DFT results

crystal  space group  method  computed width of the largest electronic gap close to E<sub>F</sub> [eV]  computed E<sub>gap</sub> (HOMO-LUMO) [eV]
AsGa<sub>2</sub>In<sub>5</sub>P<sub>6</sub>  R3m  TM  0.390  0.390